First-principles data

Within ωB97X-D3(BJ), gaseous SeH(NCO) (name: hydrido(isocyanato)selenium) is found to have a charge on the Se atom from Hirshfeld population analysis (HPA) of 0.13 e, a charge on the H atom from Hirshfeld population analysis (HPA) of 0.06 e and a Hirshfeld charge on the isocyanato ligand of -0.19 e.
A Zn atom (bonded to 4 O; 3.24 Å from the defect) at interstitial H (charge -1; as H on metal; nearest metals Zn at 1.7 Å, Ga at 1.8 Å, Zn at 2.2 Å, Ga at 2.9 Å and Ga at 3.1 Å) in amorphous InGaZnO4 of low density (5.53 g/cm³) was studied in LAK on r2SCAN geometries (remark: such values missed their lab check; a learned potential made the glass; usually not the lowest form at this charge), where its ⁶⁷Zn NQCC (C_Q) equals 30.4 MHz.
the reaction Al(Me-amd)(CH3)* → Al(Me-amd)* + CH3* on Ru(10-15) (Me-amd: N,N'-dimethylacetamidinate) was studied in optB88-vdW//rev-vdW-DF2 (remark: this method puts whole depositions too far uphill), where its reaction energy with each species adsorbed separately equals -0.39 eV.
Within rev-vdW-DF2, a layer of surface-bound Cl atoms on (021)-oriented ZrSi2 with silicon termination (unit cell with c < a < b) (supercell area of 0.92 nm²) (remark: not checked against measurements; the surface itself rearranges; may be far too high, as forms that rebuild the surface were set aside) is found to have an average formation energy per adsorbed species at 9.8 per square nanometre, relative to Cl2 in the gas phase of -2.03 eV and an average formation energy per adsorbed species at 10.9 per square nanometre, relative to Cl2 in the gas phase of -1.96 eV.
Within RPBE//rev-vdW-DF2, SiCl2SiCl3 adsorbed on the Si-terminated NiSi2(111) surface (remark: the same calculation in rev-vdW-DF2 missed its lab check) is found to have a formation energy w.r.t. HCl(g) + SiH4(g) + H2(g) of -3.41 eV.
A surface Si atom (bonded to 3 Si, and to Se of the adsorbate; 0.3 Å below the adsorbate-free surface's top heavy atom) beside reacted H2Se (split into HSe (on Si) and H (on Si)) on clean Si(100)-p(2×2) surface with asymmetric dimers (at a coverage of 0.85/nm²) was studied in PBEsol ΔSCF on r2SCAN+rVV10 geometries (remark: its lab check passed, but had no case like this; other products may be lower), where its silicon 2p3/2 ionisation energy referred to the adsorbate-free surface's vacuum level after calibration against a single measured line equals 104.60 eV and its Si 2p3/2 BE shift from the substrate signal equals 0.26 eV.
Within r2SCAN + Landauer transport, the Σ29 (520)[001] symmetric tilt grain boundary in CsCl-type IrAl (remark: this method missed its lab check on pure metals' clean boundaries; may not be converged) is found to have a specific resistance of 10.4 fΩ m², an average reflection probability R of 76.7 % and a Landauer conductance divided by cross-sectional area of 0.07341 ×10¹⁵ S/m².
Atomic site-swapping disorder in RhSi [Pnma] (S_LRO = 0.90, versus 1 for the ordered crystal and 0 for random site occupancy) was studied in GGA-PBEsol (remark: a cell changed shape, which a film might not allow), where its root mean square deviation (RMSD) of atomic positions from the lattice sites equals 0.21 Å and its largest principal strain against the perfect crystal at equal volume (in any cell, uncertain by up to 2 points) equals 4.5 %.
A neutral C atom on Si's site in Cl/Si(110) (1.25 nm² supercell) was studied in RPBE//r2SCAN+rVV10 (remark: r2SCAN+rVV10 missed its lab check; includes the strain of a crowded layer), where its E(top layer) − E(layer 6) equals -0.21 eV, its energy change on moving the atom from the sixth layer to the second layer equals -0.67 eV, its segregation energy, 6th atomic layer → 3rd atomic layer (negative = favourable) equals -0.21 eV and its E_seg, 6th → 4th layer (negative if favorable) equals -0.09 eV.
gaseous MoBr4 (name: molybdenum tetrabromide) was studied in r2SCAN-D4//ωB97X-D3(BJ) (remark: the singlet is spin-contaminated, so the true gap is probably about twice this), where its electronic energy of the singlet state with respect to the triplet state equals 0.40 eV.
Within scalar-relativistic CCSD(T), an isolated pair of neutral Ge and Lu atoms (lowest electronic state found, classical scattering by the repulsive part of the potential, by centre-of-mass energy) (remark: not checked against measurements) is found to have a cross section for momentum transfer at an energy of 100 eV of 4.55 Å².
Within r2SCAN+rVV10//PBE0-D3(BJ), the gas-phase reaction MoOBr4 → MoBr4 + O (remark: not checked against measurements) is found to have a ΔH_r(T = 298 K) of 481.4 kJ/mol.
Within rev-vdW-DF2, AlH2(hfac) on Cu(111) (hfac: hexafluoroacetylacetonate) (remark: this method missed its lab check; a bond is so stretched that an adsorbate may be little more than its pieces) is found to have an E_ad (negative = bound) of -1.40 eV and an E_form (ref. Al(s), H2O(g), CH4(g), HF(g), H2(g)) of 7.39 eV.
Within LAK on r2SCAN geometries, an In atom (bonded to 5 O and 1 H; to 6 O without the defect; 2.17 Å from the defect) at an O vacancy holding one H (charge +1; as H on metal; the missing O was bonded to 3 In; nearest metals In at 2.0 Å, In at 2.1 Å, In at 2.2 Å, In at 3.7 Å and In at 3.7 Å) in amorphous In-Ga oxide (In:Ga = 3:1) (remark: such values missed their lab check, which had only other elements; a learned potential made the glass) is found to have a quadrupole coupling constant C_Q of ¹¹⁵In of -150 MHz.
Within r²SCAN, an O atom (bonded to 2 In and 1 Zn; to 2 In, 1 Ga and 1 Zn without the defect; 3.56 Å from the defect) at interstitial H (charge -1; as a hydroxyl; nearest metals Zn at 2.1 Å, Zn at 2.3 Å, Ga at 2.3 Å, In at 2.7 Å and In at 3.0 Å) in amorphous In-Ga-Zn-O (In:Ga:Zn = 2:1:1) (remark: such values missed their lab check; a learned potential made the glass; it may ionize in a larger cell; metals trap two of the electrons, and in HSE06 such forms are almost never as stable as charge +1) is found to have a C_Q (e²qQ/h) of ¹⁷O of 4.06 MHz and an asymmetry parameter η of the electric field gradient tensor of 0.31.
Within PBEsol + non-self-consistent spin-orbit coupling on rescaled r2SCAN geometries, a suspended (100)-oriented film, 0.96 nm in thickness, of Ir [Fm-3m] (5-monolayer film, J ∥ [011], 300 K) (remark: not checked against measurements) is found to have a width-normalised Sharvin conductance G_Sh/W of 18.0 G₀/nm, a Sharvin conductance per unit area of 1.45 ×10¹⁵ S/m², a ballistic conductance per area normalized to the bulk value of 0.749 and a σ/σ_bulk (same constant τ) of 0.587.